Computed values

Q: What does r2SCAN+rVV10//rev-vdW-DF2 give for the reaction cymene* → cyclo[C(CH(CH3)2)CHCHC(CH2)CHCH]* + H* on Ru(0001) (cymene: p-cymene) (remark: not checked against measurements)?
A: The reaction energy (each species adsorbed separately) is -0.63 eV.

Task: estimate the B3LYP-D4/C-PCM with 12 explicit outer waters result for H₃PO₂ in an aqueous medium (singlet, protonated at O; ligand, in any protonation state: hypophosphite).
Answer: mean number of hydrogen bonds donated to the outer waters 1 and mean number of hydrogen bonds accepted from the outer waters 4

Task: estimate the CCSD(T)//ωB97X-D3(BJ) result for ion-pair dissociation of gaseous Co(O₂CH) into Co⁺ and O₂CH⁻ by electron impact (remark: not checked against measurements).
Answer: thermochemical threshold energy at 0 K 8.12 eV

Task: estimate the GGA-PBEsol result for a freestanding 4.07-nm-thick (111)-oriented thin film of cubic Pt in Fm3̄m (18 atomic layers, 300 K, current along [1-21]) (remark: not checked against measurements).
Answer: ballistic conductance per width 93.9 G₀/nm, ballistic conductance per cross-sectional area 1.79 ×10¹⁵ S/m², ratio to the bulk's ballistic conductance per area 0.826 and ratio to the bulk's conductivity (at the same constant relaxation time) 0.707